Simulation summary

Calculations on the 99Ru Mössbauer spectrum of TaFeNiRu [Pmmm] with r²SCAN yield a ruthenium isomer shift referenced to metallic ruthenium of 0.03 mm/s, an e²qQ for Ru of -0.43 mm/s, a Vzz at the Ru nucleus of -5.59 ×10²¹ V/m² and an EFG asymmetry (Ru) of 0.22.
Calculations on 99Ru Mössbauer spectroscopy of Al₄PtRu₂Ni [R3̄m] with r²SCAN yield a ruthenium isomer shift referenced to metallic ruthenium of -0.45 mm/s, an e²qQ for Ru of 0.01 mm/s, a Vzz at the Ru nucleus of 0.099 ×10²¹ V/m² and an EFG asymmetry (Ru) of 0.00.